DFT results

PET-MAD-S 1.6+D3(BJ) (machine-learned potential) run on trigonal ordered In0.5Ga0.5P (No. 156) finished: volume = 23 Å³/atom